Simulation summary

RPBE on r2SCAN geometries run on La on Zr's site in amorphous Zr41Si11N48, mean over sites (remark: not checked against measurements; a learned potential made the glass; sites were chosen for an easy hop of the host's atom) finished: energy barrier for hopping into an adjacent Zr vacancy = 1.21 eV